We ran PET-MAD-S 1.6 (machine-learned potential) on Ta1 W3 (Ama2) and found that its volume is 16.7 Å³/atom.